Simulation summary

PBEsol with a finer k-mesh on r2SCAN+rVV10 geometries predicts that a short-circuited Ir(111)/Hf0.5Zr0.5O2(111)/Ir(111) capacitor with the film in the ferroelectric Pca2_1 phase (6 cation planes thick, ordered alloy, fcc Ir strained to fit the film, abrupt single-domain model, polarization counted from cubic fluorite, with 1 O added for each outermost cation at its top interface, polarized toward the top interface) (remark: not checked against measurements; includes any change in the interface's reconstruction) has an energy change from the stoichiometric interface (relative to O2 at 0 K, uncorrected) of -1.73 eV per O added.

PBEsol on r2SCAN+rVV10 geometries predicts that a short-circuited TiN(111)/Hf0.5Zr0.5O2(001)/TiN(111) capacitor with a polar Pca2_1 film and N-terminated electrodes (8 cation planes thick, ordered alloy, rock-salt TiN strained to fit the film, abrupt single-domain model, polarization counted from cubic fluorite, with 1 O added for each outermost cation at its top interface, polarized away from the top interface) (remark: not checked against measurements; an electrode reconstructed; an electrode reconstructed in the reference capacitor; includes any change in the interface's reconstruction) has an energy change from the stoichiometric interface (relative to O2 at 0 K, uncorrected) of -2.46 eV per O added.

LDA on r2SCAN+rVV10 geometries predicts that a shorted capacitor of polar (Pca21) Hf0.5Zr0.5O2 (111) between Rh(111) electrodes (6 cation planes thick, ordered alloy, fcc Rh strained to fit the film, abrupt single-domain model, polarization counted from cubic fluorite, with 1 O added for each outermost cation at its top interface, polarized toward the top interface) (remark: not checked against measurements; includes any change in the interface's reconstruction) has an energy change from the stoichiometric interface (relative to O2 at 0 K, uncorrected) of -2.17 eV per O added.

PBEsol on r2SCAN+rVV10 geometries predicts that an orthorhombic (Pca2_1) HfO2(111) ferroelectric capacitor with Ru(0001) electrodes at zero bias (6 cation planes thick, hcp Ru strained to fit the film, abrupt single-domain model, polarization counted from cubic fluorite, with 1/2 O added for each outermost cation at its top interface, polarized away from the top interface) (remark: not checked against measurements; includes any change in the interface's reconstruction) has an energy change from the stoichiometric interface (relative to O2 at 0 K, uncorrected) of -2.39 eV per O added.

LDA on r2SCAN+rVV10 geometries gives an orthorhombic (Pca2_1) ZrO2(111) ferroelectric capacitor with Ru(0001) electrodes at zero bias (6 cation planes thick, hcp Ru strained to fit the film, abrupt single-domain model, polarization counted from cubic fluorite, with 1 O added for each outermost cation at its top interface, polarized away from the top interface) (remark: not checked against measurements; includes any change in the interface's reconstruction) an energy change from the stoichiometric interface (relative to O2 at 0 K, uncorrected) of -2.63 eV per O added.

r2SCAN+rVV10 gives an orthorhombic (Pca2_1) ZrO2(001) ferroelectric capacitor with Mo(110) electrodes at zero bias (8 cation planes thick, bcc Mo strained to fit the film, abrupt single-domain model, polarization counted from cubic fluorite, with 1/2 O added for each outermost cation at its top interface, polarized away from the top interface) (remark: not checked against measurements; includes any change in the interface's reconstruction) an energy change from the stoichiometric interface (relative to O2 at 0 K, uncorrected) of -4.24 eV per O added.

r2SCAN+rVV10 predicts that a short-circuited TiN(111)/ZrO2(001)/TiN(111) capacitor with a polar Pca2_1 film and Ti-terminated electrodes (8 cation planes thick, rock-salt TiN strained to fit the film, abrupt single-domain model, polarization counted from cubic fluorite, with 1 O added for each outermost cation at its top interface, polarized toward the top interface) (remark: not checked against measurements; includes any change in the interface's reconstruction) has an energy change from the stoichiometric interface (relative to O2 at 0 K, uncorrected) of -5.56 eV per O added.

r2SCAN+rVV10 gives a shorted capacitor of polar (Pca21) Hf0.5Zr0.5O2 (001) between O-ended IrO2(100) electrodes (8 cation planes thick, ordered alloy, rutile IrO2 strained to fit the film, abrupt single-domain model, polarization counted from cubic fluorite, with 1 O added for each outermost cation at its top interface, polarized toward the top interface) (remark: not checked against measurements; the reference film became distorted at an interface; includes any change in the interface's reconstruction) an energy change from the stoichiometric interface (relative to O2 at 0 K, uncorrected) of -0.18 eV per O added.